First-principles data

crystal & symmetry & system & method & remark & result \\
\hline
Hg2TeS & P4/mmm & - & SCAN & - & electronic DOS in a window of about ±0.2 eV centered on the Fermi energy 0.447 states/eV per atom; mean magnitude of the group velocity on the Fermi surface 7.230 10⁵ m/s \\
Fe2InTaO6 & R3 & - & DFT-r2SCAN & doubtful: the run may have ended in a false, metastable or unconverged electronic or spin state & electronic DOS in a window of about ±0.2 eV centered on the Fermi energy 0.974 states/eV per atom; degree of spin polarisation around E_F 2.19 % \\
IrNi6Cu & P4/mmm & - & DFT-HSE06 & - & electronic DOS in a window of about ±0.2 eV centered on the Fermi energy 0.337 states/eV per atom; degree of spin polarisation around E_F -22.22 %; largest on-site spin moment 0.983 Bohr magnetons \\
Sc5SiSeS3 & Cm & biaxially strained by -3.6% in the (010) plane, cell otherwise fixed & DFT-PBEsol & - & electronic DOS in a window of about ±0.2 eV centered on the Fermi energy 0.381 states/eV per atom; E_strained − E_unstrained 43.42 meV per atom; average in-plane stress (tensile positive) -11.90 GPa \\
Ta5Nb4 & Fmmm & - & DFT (LDA) & - & electronic DOS in a window of about ±0.2 eV centered on the Fermi energy 1.422 states/eV per atom \\
LaY2Co4Ga2 & C2/m & - & TASK & doubtful: the average over energy may be far from the value at the Fermi level itself, and can even change the other way & electronic DOS in a window of about ±0.2 eV centered on the Fermi energy 0.577 states/eV per atom \\
Sc4Ru & R-3m & - & DFT-PBEsol & - & electronic DOS in a window of about ±0.2 eV centered on the Fermi energy 1.148 states/eV per atom \\
VPtSe2Te2 & P-3m1 & using the TaPtSe2Te2 cell parameters & LDA (VWN) & - & electronic DOS in a window of about ±0.2 eV centered on the Fermi energy 0.471 states/eV per atom; degree of spin polarisation around E_F 23.92 %; largest on-site spin moment 0.944 Bohr magnetons \\
PtPd7 & Cmmm & - & v2-sregTM & - & electronic DOS in a window of about ±0.2 eV centered on the Fermi energy 2.093 states/eV per atom \\
Ti3MoC3N & R3m & -1.5% biaxial strain in the (10-10) plane & DFT-HSE06 & - & electronic DOS in a window of about ±0.2 eV centered on the Fermi energy 0.282 states/eV per atom \\
HfMo2CrN4 & P3m1 & - & v2-sregTM & - & electronic DOS in a window of about ±0.2 eV centered on the Fermi energy 0.463 states/eV per atom; degree of spin polarisation around E_F 4.47 %; largest on-site spin moment 2.407 Bohr magnetons \\
Zr3In2Ga & P4/mmm & uniaxial strain ∥ [100]: -2.25% & GAM & - & electronic DOS in a window of about ±0.2 eV centered on the Fermi energy 0.837 states/eV per atom; E_strained − E_unstrained 5.735 meV per atom; uniaxial stress (tension positive) -3.427 GPa \\
ZnPd2In & P63/mmc & - & GAM & doubtful & electronic DOS in a window of about ±0.2 eV centered on the Fermi energy 0.376 states/eV per atom \\
CaAg6Sn2 & P4/mmm & - & DFT-r2SCAN & - & electronic DOS in a window of about ±0.2 eV centered on the Fermi energy 0.277 states/eV per atom \\
MoWIr4In2 & P4/mmm & - & LAK & - & electronic DOS in a window of about ±0.2 eV centered on the Fermi energy 0.460 states/eV per atom \\
PbGe8C & R3m & - & DFT-PBEsol & doubtful: the k-mesh, or the interpolation on it, may be too coarse & electronic DOS in a window of about ±0.2 eV centered on the Fermi energy 0.152 states/eV per atom \\
FeRhAu & P4/nmm & - & LDA (VWN) & - & electronic DOS in a window of about ±0.2 eV centered on the Fermi energy 1.034 states/eV per atom; degree of spin polarisation around E_F -7.30 %; largest on-site spin moment 2.679 Bohr magnetons \\
InGaAsSb & P4/mmm & at p = 1.5 GPa & BEEF-vdW & - & electronic DOS in a window of about ±0.2 eV centered on the Fermi energy 0.600 states/eV per atom; mean magnitude of the group velocity on the Fermi surface 7.770 10⁵ m/s \\
AgHgF3 & Pm-3m & - & SCAN & - & electronic DOS in a window of about ±0.2 eV centered on the Fermi energy 0.144 states/eV per atom \\
Y4Pt3Ga & Pmm2 & -2% biaxial strain parallel to (001) & DFT (LDA) & - & electronic DOS in a window of about ±0.2 eV centered on the Fermi energy 0.734 states/eV per atom \\
AlB2-type NbB2 & P6/mmm & +3.6% biaxial strain in the (10-10) plane & DFT-HSE06 & - & electronic DOS in a window of about ±0.2 eV centered on the Fermi energy 0.299 states/eV per atom; mean magnitude of the group velocity on the Fermi surface 9.613 10⁵ m/s; E_strained − E_unstrained 47.53 meV per atom; average in-plane stress (tensile positive) 21.58 GPa \\
Pt2Si & I4/mmm & uniaxial ε_[110] = +2%, ε_⊥ = 0 & DFT-PBEsol & - & electronic DOS in a window of about ±0.2 eV centered on the Fermi energy 0.276 states/eV per atom; mean magnitude of the group velocity on the Fermi surface 9.628 10⁵ m/s; E_strained − E_unstrained 8.105 meV per atom; uniaxial stress (tension positive) 8.130 GPa \\
FeV2InN & P4/mmm & on the lattice of FeCo2InN & AM05 & - & electronic DOS in a window of about ±0.2 eV centered on the Fermi energy 0.921 states/eV per atom; degree of spin polarisation around E_F -5.01 %; largest on-site spin moment 1.417 Bohr magnetons \\
Sc5Ga4 & C2/m & - & DFT (LDA) & - & electronic DOS in a window of about ±0.2 eV centered on the Fermi energy 0.716 states/eV per atom \\